When one HF molecule in amorphous H12Si108 (a-Si:H, 10 at.% H) (at the diffusion bottleneck of one model cell, within a ring of 11 silicon atoms, centred 1.46 Å from the nearest atom of the undistorted glass, with a closest contact of 1.22 Å between H and H) is calculated with r²SCAN+rVV10 (remark: a learned potential made the glass; for the intact gas, which may also react with the glass; a lower path may be missing), the length of the jump through the saddle point is 5.5 Å, the max. net displacement of a matrix atom in the diffusion jump is 0.6 Å, the Em of that single hop from its higher-energy site (coarser settings) is 0.67 eV and the ETS − E(deeper site) for that single hop at coarser settings is 1.19 eV.
We ran CCSD(T)//ωB97X-D3(BJ) on the gas-phase dissociation Si(tBu)F2 → Si(tBu)F + F (remark: not checked against measurements) and found that its dissociation energy at 0 K is 5.22 eV.